Calculated properties

Dissolved Ge in Ti2N in P42/mnm (rich limits set by the pure elements or spontaneous vacancies, ignoring other compounds) was studied in r²SCAN (remark: this method missed its lab check; this route is in doubt), where its Q (V_Ti mechanism, equilibrium, Ti-rich, from the most stable site) equals 7.48 eV and its N-rich equilibrium activation enthalpy of diffusion via V_Ti, with its most stable site as the zero of energy equals 3.07 eV.